{"formula": "CaGeO3 wollastonite", "sg": "P-1", "case": "Na substituting for Ca (site 3 of 3), 1 in 6", "xc": "r2SCAN+D3(BJ)-ATM", "net magnetic moment of the simulation cell (spin only) [μ_B]": 1, "max. atomic spin moment ms [μ_B]": 0.506}
{"formula": "gamma-indium monoselenide", "case": "Ni incorporated on the In sublattice (site 2 of 2), 1 in 14", "xc": "LDA+U", "remark": "doubtful: the moment doesn't fit the electron count, so bands are partly filled on this k-mesh", "net magnetic moment of the simulation cell (spin only) [μ_B]": 1.25, "max. atomic spin moment ms [μ_B]": 0.868}
{"formula": "Ba3Hf2O7", "sg": "I4/mmm", "case": "Sc substituting for Hf, 1 in 4", "xc": "MS-PBEl", "remark": "doubtful: the cell isn't fully relaxed", "net magnetic moment of the simulation cell (spin only) [μ_B]": 1, "max. atomic spin moment ms [μ_B]": 0.223}
{"formula": "strontium orthogermanate", "sg": "P2₁/c, monoclinic", "case": "In incorporated on the Ge sublattice, 1 in 4", "xc": "TASK", "net magnetic moment of the simulation cell (spin only) [μ_B]": 1, "max. atomic spin moment ms [μ_B]": 0.526}